Calculated properties

trigonal Cd3Se2Te (space group P3m1) was studied in HSE06, where its V/N equals 31.0 A^3/atom.
orthorhombic URe2 was studied in r2SCAN, where its electronic density of states near the Fermi level (within about 0.4 eV) equals 1.476 states/eV per atom.
AgAu5In2 (space group Pmm2) was studied in MACE-MPA-0 (machine-learned potential), where its V/N equals 19.0 A^3/atom.
tetragonal Be12V (space group I4/mmm) was studied in PET-OMat-S (machine-learned potential), where its formation energy from the elements equals -0.13 eV atom⁻¹.
Within EAM (force field), cubic W3Au (space group Pm-3n) (+1.6% [111] uniaxial strain) is found to have a strain energy Es of 3.818 meV per atom and a uniaxial stress σ (positive in tension) of 4.512 GPa.
trigonal AgAuCu3In (space group P-3m1) (P-3m1 site ordering, fraction of unlike pairs = 0%) was studied in PET-OMat-S (machine-learned potential), where its E − E(P3m1 ordering) equals 22.21 meV per atom.
Within OFR2, monoclinic Rh6PdCu (space group C2/m) (C2/m site ordering, fraction of unlike pairs = 50%) (remark: doubtful: the average over energy may be far from the value at the Fermi level itself, and can even change the other way) is found to have an electronic density of states near the Fermi level (within about 0.4 eV) of 1.363 states/eV per atom.
C8H6Se2 (space group P21/c) was studied in HSE06+D3, where its average nearest-neighbor distance at the 2-coordinate Se site equals 1.862 Å.
Ba2Ag4Sn3P (space group P-4m2) (+1.5% shear strain between [110] and [001]) was studied in r2SCAN, where its electronic density of states near the Fermi level (within about 0.2 eV) equals 0.414 states/eV per atom, its strain energy Es equals 0.313 meV per atom and its shear component of the stress tensor equals 0.281 GPa.
trigonal KTlBiH (space group P3m1) was studied in PET-OMat-S (machine-learned potential) (remark: without LO-TO splitting), where its top zone-centre optical mode equals 1115 1/cm.
Within PBEsol, rhombohedral PtCuSn6 (space group R-3) (cell parameters taken from PtAgSn6) is found to have an electronic density of states near the Fermi level (within about 0.2 eV) of 0.464 states/eV per atom.
monoclinic AgAlSiS4 (space group C2) was studied in r2SCAN, where its V/N equals 22.0 A^3/atom.
Within PET-OMat-S (machine-learned potential), monoclinic W2Ir3Co3 (space group Pm) is found to have a V/N of 13.3 A^3/atom.
Within r2SCAN, tetragonal Bi2Sb4O8BrCl (space group I4/mmm) is found to have an elastic modulus C13 of 35.55 GPa, an elastic modulus C33 of 88.70 GPa, an elastic modulus C44 of 22.63 GPa, a νH of 0.286, a polycrystalline longitudinal elastic wave velocity vl of 4.216 km s⁻¹ and a transverse sound velocity vt of the polycrystalline aggregate of 2.307 km s⁻¹.
Within PET-MAD-S 1.6 (machine-learned potential), Cu2SnP2 (space group P-3m1) (remark: without LO-TO splitting) is found to have a top zone-centre optical mode of 307 1/cm.
rhombohedral KBa2O6Br (space group R-3) (cell parameters taken from KBa2O6I) was studied in HSE06, where its computed band gap equals 3.31 eV.